Simulation summary

r2SCAN+rVV10 gives K$_2$CeDySe$_4$ in P2/m, no. 10 a net magnetic moment excluding Dy 4f moments of 1 μB per formula unit and a μ$_{0M}$ excluding Dy 4f moments of 0.049 T.